At the HSE06 on r²SCAN geometries level, an O atom (bonded to 1 In, 2 Ga and 1 Zn; 3.29 Å from the defect) at an O vacancy holding one H (charge +1; as H on metal; the missing O was bonded to 2 In, 1 Ga and 1 Zn; nearest metals In at 2.0 Å, In at 2.1 Å, Ga at 2.7 Å, Zn at 2.9 Å and Zn at 3.0 Å) in a-InGaZnO (In:Ga:Zn = 3:2:1) (remark: such values missed their lab check; a learned potential made the glass) shows a C_Q(¹⁷O) of 1.77 MHz. According to DFT-LDA, a bilayer of H-WSeTe (Te-W-Se from the bottom) on H-WSeTe (Se-W-Te from the bottom) sliding from AbA BcB to AbA CaC stacking (site order: bottom to top, uppercase = anion) (remark: not checked against measurements) has an energy per unit length of a shear soliton (FK model) of 1.009 eV/nm, a tensile-type domain boundary energy (Frenkel-Kontorova) of 1.554 eV/nm and a domain wall (DW) width (tensile type, Frenkel-Kontorova estimate) of 5.99 nm. According to ωB97M-V//ωB97X-D3(BJ), the gas-phase dissociative ionization e⁻ + Co(EtCp)(OH) → Co(OH)⁺ + EtCp + 2 e⁻ (remark: not checked against measurements) has a thermochemical onset at 0 K of 11.46 eV. According to HSE06 hybrid DFT, Sc on Hf's site in HfZrO4 (space group Pc) (polar orthorhombic phase, Hf and Zr in alternate (001) planes, charge +1, spin 1, about C1 symmetry, nucleus: O with 1 Sc at 2.15 Å, 1 Hf at 2.25 Å and 1 Zr at 2.27 Å, with the most spin, mean of 2 alike) (remark: a lower, rearranged state exists) has a ¹⁷O A-tensor eigenvalue of smallest magnitude of 36.5 MHz, an intermediate-magnitude principal value of the ¹⁷O hyperfine tensor of 38.0 MHz, a ¹⁷O principal hyperfine coupling constant (largest in magnitude) of -145 MHz and a core-polarisation term of the isotropic ¹⁷O HFCC of 52.2 MHz. According to harmonic transition-state theory on RPBE//rev-vdW-DF2, CH₂CHCH₂(ads) → CH₂CHCH(ads) + H(ads) on the Pt(111) surface has a base-10 logarithm of the forward reaction rate constant in s⁻¹ at 200 °C of 3.8, a base-10 logarithm of the forward reaction rate constant in s⁻¹ at 300 °C of 5.4, a base-10 logarithm of the forward reaction rate constant in s⁻¹ at 400 °C of 6.6 and a log10 of the reverse rate coefficient in s⁻¹ per surface site at 300 °C, for unit coverages of the reacting species of 6.4. At the HSE06 ΔSCF on r²SCAN+rVV10 geometries level, an Al atom (in AlBr2; bonded to 2 Br, and to 3 O of the surface) of the adsorbed product of the step O-H* + AlBr3 → O-AlBr2* + HBr on hydroxylated α-Al2O3(0001), with 15.3 bridging OH per nm² (coverage 0.73 per nm²) (remark: not checked against measurements; the product may have lower forms) shows an Al 2p3/2 CLS relative to Al coordinated to 3 Br in an isolated AlBr₃ molecule of -3.70 eV. At the r2SCAN meta-GGA level, a Ga atom (bonded to 6 O; 2.58 Å from the defect) at interstitial H (charge -1; as a hydroxyl; nearest metals Ga at 2.3 Å, Ga at 2.6 Å, In at 2.7 Å, Ga at 2.8 Å and Ga at 3.1 Å) in amorphous In-Ga oxide (In:Ga = 1:5) (remark: such values missed their lab check; a learned potential made the glass; metals trap two of the electrons, and in HSE06 such forms are almost never as stable as charge +1) shows a ⁷¹Ga quadrupolar coupling constant C_Q of -6.4 MHz and an electric-field-gradient (EFG) asymmetry η of 0.15. According to r2SCAN meta-GGA, amorphous Ru₇₀Ta₃₀ with one added Li atom (optimized from starting points in the largest free-volume pockets, avg. over sites) (remark: a learned potential made the glass) has a QB(Li), relaxed site of 0.82 e, a Bader volume of Li at its equilibrium site of 2.8 Å3, a Li magmom, relaxed site of 0 μ_B and a d_min(Li–X) at rest, X = any neighbouring atom of 2.39 angstrom. According to ωB97M-V/SMD//B3LYP-D4 with no outer waters, the aqueous species Cd(C₆H₅O₇)(OH)(H₂O)²⁻ (roughly trigonal bipyramidal, singlet, ligand bound by 1 alcohol OH and 2 carboxyl O, protonated at coordinated alcohol O; ligand, in any protonation state: citrate) has a q_IAO(Cd) of 1.55 e, a q(citrate), IAO of -2.76 e, a hydroxo ligand charge q(OH) from IAO population analysis of -0.80 e, an IAO-derived charge of the aquo ligand of 0.01 e and a net atomic charge of the most positive H from IAO population analysis of 0.421 e. According to LAK with a full core hole on r²SCAN geometries, an O atom (of a hydroxyl; neighbours In at 2.11 Å (which has 6 O), In at 2.29 Å (6 O), In at 2.38 Å (6 O); H at 0.980 Å; 0.98 Å from the defect) at interstitial H (charge +1; as a hydroxyl; nearest metals In at 2.4 Å, In at 2.6 Å, In at 2.7 Å, Ga at 2.8 Å and Ga at 2.8 Å) in a-InGaZnO (In:Ga:Zn = 4:1:1) (1 eV smearing, energy calibration from the experimental ZnO peak position) (remark: such values missed their lab check; a learned potential made the glass; includes a lasting rearrangement of the glass) has an onset energy of the oxygen K-edge NEXAFS spectrum at the 0.25 Mb level of 533.39 eV, a center of gravity of the O K-edge absorption from 528 to 548 eV of 539.45 eV, a photon energy of the 1st of 2 absorption maxima at the oxygen K edge of 535.2 eV and a photon energy of O K-edge absorption peak 2 of 2 of 539.5 eV. At the optB88-vdW on rev-vdW-DF2 geometries level, an ordered monolayer of the carboxylic acid C13H10O2 (R-COOH → RCOO* + ½ H2, R = biphenyl-4-yl) on bare Ni(111) (4.81 molecules per nm², 2 per cell) (remark: not checked against measurements; uncertain by about 0.2 μB) shows a spin moment change Δms of the FM slab on coating of 0.2 μB per molecule. According to rev-vdW-DF2, an ordered monolayer of the carboxylic acid C5H10O2 (R-COOH → RCOO* + ½ H2, R = butyl) on bare (0001)-oriented titanium surface (molecular coverage 4.49 nm⁻², 1 per periodic cell) (remark: this kind of calculation missed its lab check; r2SCAN+rVV10's magnetism here may be an artefact; such changes were mostly too negative; a carboxylate has bent over, and binds through its carbon too; without spin, though the layer may be magnetic) has a ΔΦ of -1.45 eV. At the HSE06 hybrid DFT level, Cu on La's site in hexagonal La2O3 (space group P-3m1) (charge -1, spin 1/2, about Cs symmetry, nucleus: La with 7 O at 2.36 to 2.82 Å, 4.03 Å from the atom with the most spin, mean of 2 alike) shows a net unpaired spin inside the atomic Voronoi polyhedron of 0.003 electrons, an integrated p spin density inside the atomic PAW sphere of 0.001 electrons, a d-orbital spin population in the atom's PAW sphere of 0.001 electrons and a f-orbital spin population in the atom's PAW sphere of 0.001 electrons. At the DFT (PBEsol) level, the Re_6 cluster on a 1T-HfS₂ monolayer (lowest-energy structure found, unreacted with the surface) (remark: the same calculation in r2SCAN+rVV10 missed its lab check; a much lower form may have been missed; rests on an intact structure that is metastable against reacting with the surface; the flat form isn't level) shows an average adatom–adatom binding energy per atom of the cluster, isolated-adatom reference (positive = attractive) of 0.92 eV, a per-atom energy with the bulk metal as zero of 2.70 eV, an average energy per atom needed to remove all atoms of the cluster from the surface to vacuum as free atoms of 6.09 eV and a dissociation energy into adsorbed 4-atom and 2-atom clusters of 4.16 eV. At the r2SCAN meta-GGA level, the (Si_Y + V_O) complex in C-type O₃Y₂ (charge +1, C1 symmetry, local vibrational mode: the 3rd highest of 3, mainly a stretch of O-Si) (remark: its lab check passed, but had no case like this; may lie within the host's longitudinal optical band) shows a wave number within the harmonic approximation of 656 cm-1 and an ω_harm (defect ²⁸Si → ³⁰Si) of 653 cm-1. According to DD-PBE0 on HSE06 geometries, Tc on Al's site in wurtzite AlN (space group P63mc) (charge -2, spin 2, about Cs symmetry, nucleus: N with 4 Al at 1.87 to 1.91 Å, 3.4 Å from the atom with the most spin, mean of 2 alike) has an isotropic ¹⁴N hfcc of 2.68 MHz, a nitrogen-14 anisotropic hyperfine parameter (A∥ − a)/2 of 0.37 MHz, a ¹⁴N NQCC of -0.06 MHz and a net unpaired spin inside the atomic Voronoi polyhedron of 0.033 electrons.